Simulation summary

r2SCAN shifted to the HSE06 gap run on glaserite-type K3YV2O8 finished: refractive index at 589 nm (across c) = 1.83, refractive index at 589 nm (along c) = 1.91
r2SCAN+rVV10 shifted to the HSE06 gap run on KZnGaBr4 in P21/m finished: refractive index at 589 nm (along b) = 1.96, refractive index at 589 nm (at 36° from a) = 2.00, refractive index at 589 nm (at 18° from c) = 2.05
r2SCAN shifted to the HSE06 gap run on SnF4 in I4_1/amd, No. 141 finished: refractive index at 589 nm (across c) = 1.58, refractive index at 589 nm (along c) = 1.55
r2SCAN+rVV10 shifted to the HSE06 gap run on Li2OsBr6 in P-31m, No. 162 finished: refractive index at 589 nm (across c) = 2.15, refractive index at 589 nm (along c) = 2.44